First-principles data

According to PBE0@PBE, the O_i[0] defect in In2GaAlO6 in P1, triclinic (30-atom host supercell) has a calculated widest gap in the density of states around E_F of 4.002 eV and a calculated E_gap (HOMO-LUMO) of 4.002 eV. At the r2SCAN meta-GGA level, the (11-20) surface of SrZn2P2 in P-3m1 (8.1 Å film) shows a specific surface energy of 0.74 J/m2.